compound & case & functional & remark & principal component of A(¹⁷⁷Hf) with the smallest absolute value [MHz] & ¹⁷⁷Hf A-tensor eigenvalue of intermediate magnitude [MHz] & ¹⁷⁷Hf A-tensor eigenvalue of largest magnitude [MHz] \\
\hline
ferroelectric orthorhombic hafnium dioxide & hydrogen–magnesium complex (H_i–Mg_Hf), charge 0, spin 1/2, about C1 symmetry, nucleus: Hf with 7 O at 2.02 to 2.24 Å, 2.24 Å from the atom with the most spin & HSE06 & this charge is never the stable one; the electron may be partly the host's own; the isotropic part lacks core polarization & -15.4 & -16.2 & -16.7 \\